{"formula": "AlCl3/hydroxylated α-Al2O3(0001), bridging OH density 15.3 nm⁻²", "case": "molecular adsorption, coverage 0.73 nm⁻²", "xc": "RPBE-D3//r2SCAN+rVV10", "remark": "not checked against measurements", "adsorption energy E_ads, with ½ E(Al2Cl6) as the adsorbate reference [eV]": -1.79}
{"formula": "C", "sg": "Fd-3m", "case": "As on C's site next to Mg on C's site, in its lowest form at each charge", "xc": "DD-r2SCAN", "defect relaxation volume for q = 0 [Å³]": 18.5, "slope of the defect formation energy versus biaxial strain in the (001) plane (tensile positive) for charge state 0 [meV/%]": -968, "strain derivative of the defect formation energy for uniaxial stress along [110] (tensile strain positive), charge state 0, minimum over defect orientations [meV/%]": -629, "strain derivative of the defect formation energy for uniaxial stress along [110] (tensile strain positive), charge state 0, maximum over defect orientations [meV/%]": -329}
{"formula": "cluster of 5 Pd atoms on Ru(0001)", "case": "most stable isomer not lying flat on the surface", "xc": "r2SCAN+rVV10", "minimum Pd–Pd distance within the cluster [Å]": 2.63, "distance to the nearest surface Ru atom [Å]": 2.56, "Q_Bader of the cluster [e]": -0.56, "net Hirshfeld spin moment of the cluster [μB]": 0.0, "cluster–support adhesion energy, E_adh (gas-phase cluster fixed in the adsorbed geometry as reference, positive for binding) [eV]": 11.33}
{"formula": "gas-phase reaction Mn(C5Me5)2 → Mn(C5Me5) + C5Me5", "xc": "a collision-limit estimate on ωB97M(2)//PBE0-D3(BJ)", "remark": "not checked against measurements; the functionals disagree widely; far from the other functionals", "upper limit of log10 k∞ (k∞ in s⁻¹) at 200 °C": -25.6, "upper limit of log10 k∞ (k∞ in s⁻¹) at 300 °C": -17.2, "upper limit of log10 k∞ (k∞ in s⁻¹) at 400 °C": -11.4}